Simulation summary

LiBiMgO4 in Imma
functional: r2SCAN
mean atomic volume: 12 Å3/atom